Ru$_4$Pt$_3$ (space group I4/mmm), (1 1 0) surface, film 9.5 angstroms in thickness
functional: DFT (LDA)
density of states within about 0.2 eV of the Fermi energy: 1.134 states/eV per atom

Zr2SeTe3 (space group Pm), sheet, 1 layer
functional: DFT (LDA)
density of states within about 0.2 eV of the Fermi energy: 0.237 states/eV per atom

ordered Mg$_2$RhSn$_{0.5}$Ge$_{0.5}$ (space group P-6m2), (11-20) surface, film 11.0 angstroms in thickness
functional: DFT-r2SCAN
density of states within about 0.2 eV of the Fermi energy: 0.413 states/eV per atom

ZrGa2Al (space group I-4m2), (100) surface, 5.8 Å film
functional: r2SCAN+SOC
density of states within about 0.2 eV of the Fermi energy: 0.744 states/eV per atom

Zr2PtGe, (010) film, about 8 Å thick (on the ordered crystal's own axes), with Au for the outermost Pt
functional: HISS
density of states within about 0.2 eV of the Fermi energy: 0.587 states/eV per atom

Sc5RuAu4 (space group P4/mmm), (110) surface, 9.3 Å film
functional: r2SCAN+SOC
density of states within about 0.2 eV of the Fermi energy: 0.694 states/eV per atom

Ni2AgSn (space group Ama2), (100) surface, 4.4 Å film
functional: DFT-r2SCAN
density of states within about 0.2 eV of the Fermi energy: 0.693 states/eV per atom

Rh$_5$Ni (space group P4/mmm), (1 1 0) surface, film 3.8 angstroms in thickness
functional: HSE12
density of states within about 0.2 eV of the Fermi energy: 1.005 states/eV per atom

LaZnAl (space group Pnma), (001) surface, 11.2 Å film
functional: r2SCAN+SOC
density of states within about 0.2 eV of the Fermi energy: 0.594 states/eV per atom

CaRhSiN (space group P4/nmm)
functional: HISS+SOC
density of states within about 0.2 eV of the Fermi energy: 0.114 states/eV per atom

Zr$_4$BTe$_4$ (space group C2/m), (0 1 0) surface, film 7.5 angstroms in thickness
functional: N12
density of states within about 0.2 eV of the Fermi energy: 0.396 states/eV per atom

Zr$_2$Ni$_4$GaSb (space group P-3m1), (10-10) surface, film 3.6 angstroms in thickness
functional: HSE03+SOC
density of states within about 0.2 eV of the Fermi energy: 0.632 states/eV per atom

La$_6$GeTe$_5$ (space group C2/m), (0 1 0) surface, film 20.2 angstroms in thickness
functional: DFT-r2SCAN
density of states within about 0.2 eV of the Fermi energy: 0.559 states/eV per atom

PtNiZn$_3$ (space group C2/c), (0 0 1) surface, film 8.6 angstroms in thickness
functional: r2SCAN+rVV10
density of states within about 0.2 eV of the Fermi energy: 0.377 states/eV per atom

SrIr$_2$SnSb (space group P4/nmm), (1 0 0) surface, film 8.8 angstroms in thickness
functional: DFT-PBEsol
density of states within about 0.2 eV of the Fermi energy: 0.557 states/eV per atom

NbMo$_2$ (space group I4/mmm), (0 0 1) surface, film 4.8 angstroms in thickness
functional: DFT (LDA)
density of states within about 0.2 eV of the Fermi energy: 2.142 states/eV per atom

Cs$_2$TaF$_2$Br$_4$ (space group C2/m), (1 1 0) surface, film 18.3 angstroms in thickness
functional: DFT-r2SCAN
density of states within about 0.2 eV of the Fermi energy: 0.541 states/eV per atom

tetrataenite (FeNi), (1 1 0) surface, film 8.7 angstroms in thickness
functional: mBEEF
density of states within about 0.2 eV of the Fermi energy: 0.777 states/eV per atom
spin polarization ratio near the Fermi energy: -62.31 %
highest spin magnetic moment among all atomic sites: 3.103 μB

La$_6$In$_2$Al (space group P-62m), (10-10) surface, film 21.9 angstroms in thickness
functional: DFT (LDA)
density of states within about 0.2 eV of the Fermi energy: 1.473 states/eV per atom

Ta$_2$Si (space group I4/mcm)
functional: DFT-r2SCAN
density of states within about 0.2 eV of the Fermi energy: 0.499 states/eV per atom

Pd$_3$Te, film, in (110) orientation,, ca. 14 Å thick
functional: DFT-r2SCAN
density of states within about 0.2 eV of the Fermi energy: 0.395 states/eV per atom

Hf$_3$S$_2$SeTe$_3$ (space group Cm)
functional: TM
density of states within about 0.2 eV of the Fermi energy: 0.139 states/eV per atom

LuVO3 (space group Pnma), (001) surface, 5.1 Å film
functional: DFT-PBEsol
density of states within about 0.2 eV of the Fermi energy: 0.559 states/eV per atom
spin polarization ratio near the Fermi energy: 98.95 %
highest spin magnetic moment among all atomic sites: 1.450 μB

CrPt$_5$ (space group Cmmm), (0 1 0) surface, film 11.7 angstroms in thickness
functional: DFT-r2SCAN
density of states within about 0.2 eV of the Fermi energy: 1.204 states/eV per atom
spin polarization ratio near the Fermi energy: 40.48 %
highest spin magnetic moment among all atomic sites: 3.041 μB